Te2SeO7, sheet by mBEEF => ionization potential (IP) 8.7 eV
CoCl<sub>3</sub>, neutral Cl-site vacancy (V<sub>Cl</sub>) in a sheet, 32-atom supercell by GGA-PBEsol (remark: doubtful) => ionization potential (IP) 6.0 eV